First-principles data

formula  space group  case  functional  remark  result
zinc-blende indium phosphide  F-43m  Mg(In)–O(P), charge 0, C3v symmetry, local vibrational mode: the 3rd highest of 4, shared by the defect's Mg and O, in a phonon gap  RPBE at r2SCAN's lattice  its lab check passed, but had no case like this  vibrational wavenumber in the harmonic approximation using a cell with 64 sites and a single k point 212 cm^-1
Si_W in a-WSi2  -  arithmetic mean over sites  PBEsol on r2SCAN geometries  not checked against measurements; a learned potential made the glass; some hops differ from the host atom's; only 2 sites gave a value; sites were chosen for an easy hop of the host's atom  solute–vacancy binding energy for an adjacent W vacancy (positive = attraction) 0.16 eV; ΔQ relative to W self-diffusion (ΔEm − Eb, vacancy mechanism, Eb > 0 for attraction) -1.09 eV
reaction Co(EtCp)2* + O* → Co(cyclo[C(CHCH3)CHCHCHCH])(EtCp)* + OH* on Co(0001)  -  -  harmonic transition-state theory on optB88-vdW//rev-vdW-DF2  the same calculation in rev-vdW-DF2 missed its lab check on barriers; an adsorbate's ring lies on the surface, and has nearly left its metal; no saddle, and the path may rise further  common logarithm of the rate constant of the back reaction in s⁻¹ per site, at 300 °C and unit coverages 0.2
amorphous InGaZnO_x (In/Ga/Zn molar ratio 3/1/1)  -  In atom (bonded to 6 O at 2.04 to 2.53 Å), defect-free quenched configuration #7  HSE06 on r2SCAN geometries  such values missed their lab check, which had only other elements; a learned potential made the glass  C_Q(¹¹⁵In) -360 MHz
the product complex of the gas-phase ligand exchange NbH3F2 + AlH3 → NbH4F + AlH2F  -  singlet  ωB97M-V//ωB97X-D3(BJ)  not checked against measurements  ΔH(298 K) relative to separated reactants -136.1 kJ mol⁻¹
monoclinic HfO2(001) after fluorination, with 7.6 F atoms/nm² in bridge sites  -  surface Hf atom (bonded to 4 O and 2 F, and to O of the adsorbate; 1.1 Å below the adsorbate-free surface's top heavy atom) beside adsorbed atomic O, adsorbate coverage of 0.95 per nm²  r2SCAN ΔSCF on r2SCAN+rVV10 geometries  its lab check passed, but had no case like this; one of several forms of this termination; the surface is metastable, as it has a lower form; its calibration, in a metal, may not carry over; less sure for a transition metal in a compound  Hf 4f7/2 BE (vs. E_vac of the adsorbate-free surface, one-point calibration to experiment) 23.06 eV
wurtzite aluminum nitride  P63mc  Ce(Al), q = +1  HSE06 (partly with r2SCAN force constants) + T-matrix  not checked against measurements; the defect's scattering is probably a little low; a charged defect's resonance can depend on the cell's size  lowest resonant phonon-scattering frequency, sharp or broad, from the scattering phase shifts 2.8 THz
amorphous In-Ga oxide (In:Ga = 3:1)  -  O atom (bonded to 2 In and 1 Ga; 3.23 Å from the defect) at interstitial H (charge -1; as H on metal; nearest metals In at 1.8 Å, In at 1.9 Å, Ga at 2.8 Å, In at 3.1 Å and In at 3.4 Å)  r²SCAN  such values missed their lab check; a learned potential made the glass; usually not the lowest form at this charge  ¹⁷O quadrupolar coupling constant C_Q 4.95 MHz; quadrupole asymmetry parameter η 0.80
HfZrO4  Pc  La on Zr's site next to Y on Zr's site, polar orthorhombic phase, Hf and Zr in alternate (001) planes, charge -1, spin 1/2, about C1 symmetry, nucleus: O with 1 O at 2.12 Å, 2 Hf at 2.18 to 2.26 Å, 1 Zr at 2.21 Å and 1 Y at 2.38 Å, 2.12 Å from the atom with the most spin  r2SCAN on HSE06 geometries  this charge is never the stable one; in a test radical the isotropic part was over 25% off the all-electron value  ¹⁷O Fermi contact term -85.1 MHz; axial component of the ¹⁷O hyperfine tensor, (A∥ − A_iso)/2 -59.5 MHz
zinc-blende aluminum phosphide  -  Ni(i), charge state q = 0  PBEsol (partly with r2SCAN force constants) + T-matrix and Boltzmann transport  the same calculation in r2SCAN missed its lab check  number density of defects degrading the 300 K lattice thermal conductivity by 10% 5.2e+18 cm^-3; number density of defects degrading the 300 K lattice thermal conductivity by 50% 1.2e+20 cm^-3
Ge(111), with one H on each top Ge atom  -  etch step (*Ge)2GeF2 + H2O(g) → (*Ge)GeF2(OH) + *GeH (H2O breaking the Ge-Ge back bond; once the site has reacted with 1 HF), 1.25 nm² cell  r2SCAN+rVV10  -  bond length d_Ge–O in the product for the bond formed in the reaction 1.78 angstrom; bond length d_Ge–H in the product for the bond formed in the reaction 1.52 angstrom
V_O filled by two H in amorphous In-Ga-O, In:Ga = 1:1  -  averaged across sites  HSE06  a learned potential made the glass; not checked against measurements  Ea,min of a single metal-to-metal H hop, q = 0 1.05 eV
β-Ga2O3  C2/m  Sr on Ga's site, charge +1, spin 1, on the Ga site with 6 O at a mean 2.00 Å, about Cs symmetry, nucleus: O with 3 Ga at 1.87 to 2.08 Å, 2.36 Å from the atom with the most spin, mean of 2 alike  r2SCAN on HSE06 geometries  a lower, rearranged state exists; the sign means little, as η is near 1  ¹⁷O CQ 3.23 MHz
stepped Rh(100) surface with a single Zr adatom at a close-packed step  -  -  transition-state theory on PBEsol  the same calculation in r2SCAN+rVV10 missed its lab check on barriers  k_edge per path for hopping along the step foot (T = 25 °C) 920 s⁻¹; k_edge per path for hopping along the step foot (T = 100 °C) 78000 s⁻¹; k_edge per path for hopping along the step foot (T = 250 °C) 1.2e+07 s⁻¹; k_edge per path for hopping along the step foot (T = 400 °C) 2e+08 s⁻¹
ScAl7N8  Cm  Pb(Sc), chemically ordered alloy, growth conditions giving the lowest formation energy, Δμ(Pb) = 0 eV, Δμ(Sc) = -3.33 eV with respect to elemental Pb and Sc  r2SCAN with HSE06 band edges  the host itself is unstable; the chemical potentials are unsure; not checked against measurements  E_form at the VBM (q = +1) 0.14 eV; E_form at the VBM (q = 0) 3.84 eV; E_form at the VBM (q = -1) 7.73 eV; E_form at the VBM (q = -2) 13.62 eV; defect formation energy with EF halfway between the VBM and CBM 2.81 eV
NbP (niobium phosphide)  I41md  free-standing (112) slab, 1.09 nm thick,, 10 atomic layers thick, different top and bottom surfaces, ordered adsorption of F (3.4 atoms/nm²) on the Nb-terminated top only, conduction along [1-10] at 300 K  PBEsol on rescaled r2SCAN geometries  not checked against measurements; functionals differ widely on its moments  width-normalized ballistic conductance 3.24 G₀/nm; area-normalized ballistic conductance 0.231 ×10¹⁵ S/m²; per-area ballistic conductance ratio (G/A)/(G/A)_bulk 3.21; relative conductivity σ/σ_bulk (constant-τ approximation, same τ for both) 1.42; G_bal/G_bal,clean along the same crystal direction 0.878
gas-phase Hf(N(CH3)2)4 + H2O2 → Hf(N(CH3)2)3(OOH) + HN(CH3)2  -  -  ωB97X-D3(BJ)  -  length of the newly formed Hf–O bond in the first product 2.06 angstrom; Mayer bond index for the Hf-O bond formed in the first product 1.12; Hirshfeld atomic charge of hafnium in product 1 0.69 e; distance between the newly bonded H and N atoms in the second product 1.01 angstrom; Mayer bond order of the second product's new hydrogen–nitrogen bond 0.98
SiC  P63mc  Cl on C's site at the Si core of the basal 90° Shockley partial, 4H polytype, Burgers vector 1/3⟨1-100⟩, line along ⟨11-20⟩, glide plane (0001), core structure: glide set, with the single-period reconstruction, one defect per 12.3 Å of line  r²SCAN  not checked against measurements  (+3/+1) transition level above the bulk valence band maximum for the defect at the dislocation core 0.98 eV; charge transition level ε(+3/+2) in the bulk, relative to the VBM 1.36 eV; charge transition level ε(+2/+1) in the bulk, relative to the VBM 1.81 eV; charge transition level ε(+1/0) in the bulk, relative to the VBM 2.05 eV; charge transition level ε(0/-1) in the bulk, relative to the VBM 2.45 eV
SiCl4 adsorbate on the silicon-terminated (111) face of CoSi2 already covered by 16.1 additional silicon atoms per square nanometer  -  simulation cell of 1.12 nm² in the surface plane  rev-vdW-DF2  -  chlorine–silicon bond length in the adsorbate 2.04 angstrom
amorphous SiO2 with a monoclinic HfO2(001) overlayer  -  O atom (bonded to 4 Hf at 2.17 to 2.24 Å; 3.1 Å from the defect's centre; 2.6 Å into the monoclinic HfO2 from the interface) at an O vacancy (charge -1; spin moment 1 μB; 0.8 Å into the monoclinic HfO2 from the interface) in a stack  PBEsol ΔSCF on HSE06 geometries  atoms' shifts narrowly missed their lab check; one small model of the interface; the mean of any spin-split line  O 1s binding energy shift with respect to the average peak position within the monoclinic HfO2 without the defect -0.24 eV
amorphous In-Ga-Zn oxide (In:Ga:Zn = 1:2:1)  -  Ga atom (bonded to 4 O; 3.33 Å from the defect) at interstitial H (charge -1; as a hydroxyl; nearest metals Ga at 2.4 Å, Ga at 2.5 Å, In at 3.1 Å, Ga at 3.3 Å and Ga at 3.3 Å)  LAK on r2SCAN geometries  such values missed their lab check; a learned potential made the glass; metals trap two of the electrons, and in HSE06 such forms are almost never as stable as charge +1; includes a lasting rearrangement of the glass  C_Q(⁷¹Ga) 16.7 MHz
O_i in a-In-Ga-Zn-O (In:Ga:Zn = 1:4:1)  -  at a site where it rests at charge 0 as a peroxide ion, with O bonded to Ga at 2.06 Å, In at 2.26 Å, Zn at 2.29 Å, and O bonded to Ga at 1.97 Å, In at 2.17 Å  r²SCAN  a learned potential made the glass; not checked against measurements, and a related check on crystals missed; a single hole may be bound too weakly; one site in one model  charge-state transition level (-/2-) referenced to the VBM 0.67 eV
oxygen on the nitrogen site near the interface of Si3N4 on polar-face Al0.25Ga0.75N  -  Al0.25Ga0.75N side of interface 1 with Si3N4 (Al0.25Ga0.75N(0001), metal polarity), distance 4.1 Å  TASK  one site in one model; shallow levels aren't counted  thermodynamically stable charge state for EF at the Al0.25Ga0.75N valence band maximum 1 e; q(EF = E_CBM), Al0.25Ga0.75N -1 e
alpha-gallium nitride  -  As(N)–Mn(Ga), charge +1, spin 3/2, about Cs symmetry, nucleus: Ga with 4 N at 1.94 to 1.99 Å, 3.19 Å from the atom with the most spin, mean of 2 alike  PBEsol on HSE06 geometries  -  ⁶⁹Ga nuclear quadrupole coupling eQV_zz/h 11.4 MHz; Voronoi spin population of the atom 0.005 electrons
F diffusion along the bcc Mo Σ3[1-10](112) STGB  -  -  PBEsol  the same calculation in r2SCAN missed its lab check  ΔE_seg (reference: most stable solute site in bulk Mo, negative = segregation favored) -0.82 eV
a-Al2O3 with OH coverage of 7.2 nm⁻²  -  intact adsorbed Ta(NtBu)(NEt2)3, adsorbate coverage of 0.45 per nm²  r2SCAN on r2SCAN+rVV10 geometries  one small patch, and a learned potential made the glass; the surface is metastable, as it has a lower form; at best metastable, as a reacted form is lower  vacuum level with the adsorbate relative to that of the adsorbate-free surface -0.01 eV
the reaction Al(C2H5)3* → Al(C2H5)2* + C2H5* on Al/Sc-terminated Al3Sc(111) precovered with 5.2 I per nm²  -  1.16 nm² cell  RPBE//rev-vdW-DF2  the saddle has no imaginary mode on a rigid slab; the reactant is unbound in this method, so this means little  reaction barrier measured from the adsorbed reactant 0.66 eV
homogeneous gas reaction in which RuHCl3 and SiH4 swap ligands to yield RuH2Cl2 and SiH3Cl  -  -  ωB97X-D3(BJ)  a ground state's spin is unsure  first reactant's reacting Ru–Cl bond length 2.16 angstrom; MBO of the reacting Ru–Cl bond in reactant 1 1.07; Hirshfeld stockholder charge of the first reactant's ruthenium atom 0.44 e
an In dangling bond (backed by two P and one O) near the interface of HfO2 on In-terminated InP(001)  -  0.9 Å into the InP from interface 2, the lower cation-terminated (001) face of InP against HfO2, total charge 0, reaction: In-H → bare In + H in a nearby bond  HSE06 + transition-state theory with a kT/h prefactor  one path at one site in one model; the atom ends bonded to another, not bare; the bonds that change differ from those named; the products have a lower arrangement; not checked against measurements  log10 kr (s⁻¹, ZPE-corrected, T = 125 °C) 2.9; log10 kr (s⁻¹, ZPE-corrected, T = 400 °C) 7.2
unmodified nickel (111)  -  ordered monolayer of the thiol C12H10S (R-SH → RS* + ½ H2, R = biphenyl-4-yl), 4.81 molecules/nm², 2 per cell  r2SCAN+rVV10 on rev-vdW-DF2 geometries  not checked against measurements  per-molecule reaction energy ΔEr (from the uncoated surface and gaseous reactant, ΔEr < 0 favorable) -2.53 eV; Φ_bare 5.00 eV
C (carbon)  Fd-3m  Cd(C), charge 0, spin 1, about C3v symmetry, nucleus: C with 4 C at 1.52 to 1.55 Å, 2.29 Å from the atom with the most spin, mean of 6 alike  PBEsol on HSE06 geometries  -  isotropic ¹³C hyperfine coupling constant 13.5 MHz; anisotropic ¹³C HFC A_aniso (A∥ = A_iso + 2A_aniso) 2.21 MHz; Voronoi spin population of the atom 0.034 electrons
(101) surface of α-cristobalite SiO2 with a single-silanol density of 4.9 nm⁻²  -  C atom (in C4H9O2Sb; bonded to 2 H, O and C) of the adsorbed product of the step O-Sb(OEt)2* + H → O-Sb(OEt)(OCHMe)* + H2 (earlier: Sb(OEt)3 binds at O-H and loses OEt as EtOH), adsorbate coverage of 0.61 per nm²  HSE06 ΔSCF on r2SCAN+rVV10 geometries  not checked against measurements; the product may have lower forms; less sure, as electrons probably drifted into a level that the hole pulls down  core-level C 1s binding-energy shift (relative to C bonded to 2 H, O and C in gaseous Sb(OEt)3) 0.21 eV